Calculated properties

single CO molecule on suspended graphene with one H-terminated nanopore (ten atoms of two adjacent rings missing, one H on each of 8 rim atoms), in its physisorption well by r2SCAN+rVV10 => O-C bond length in the molecule 1.135 Å, displacement of the most displaced sheet atom 0.16 Å, total magnetization 0.00 μ_B